Calculated properties

When CoNi3Si8 (Cmmm) is calculated with DFT-PBEsol (remark: doubtful: it includes the strain energy of another functional's geometry), the formation energy is -0.5 eV per atom. We ran DFT-r2SCAN on KYSn2O6 (Amm2) (started as Amm2) and found that its formation energy is -2.3 eV per atom.